Calculated properties

Bi₃TaO₇ [No. 20]; the Bethe-Salpeter equation (on r²SCAN's bands); E_b^BSE (lowest singlet exciton): 0.261 eV; ΔE_ST: 92.8 meV; oscillator strength of the first bright exciton along its strongest polarization direction: 0.5 per nm³; first bright exciton's total oscillator strength: 0.16 per nm³; E(first non-dark singlet) − E(S_1): 0.000 meV; energy separation from S_1 to the first bright excitonic state: 0.000 meV
ScPtIn [P-62m]; r2SCAN; computed electronic band gap: 0.00 eV
AgBiTi2O6 [R3], (01-12) surface; r2SCAN; specific surface energy: 0.87 J m-2
HgAl₂SiSb₄ [No. 82], (103) face; r2SCAN; specific surface energy: 0.59 J m-2
ScZr₂Pd [No. 63]; r²SCAN, from the Fermi surface; ⟨ħω_p⟩: 2.87 eV
Al₃Ge [No. 51], treated as non-magnetic; r2SCAN; enthalpy of formation: 0.04 eV per atom
NO₂F [No. 42]; HSE06; computed direct band gap: 6.88 eV
Zn₂AlPN₄ [No. 39]; r2SCAN; magnetic moment: 0.00 μ_B/atom